First-principles data

cubic MnCs2Cl6 (110) surface (space group Fm-3m), 14.3-Å-thick slab by HSE06 => E_vac − E_VBM 7.71 eV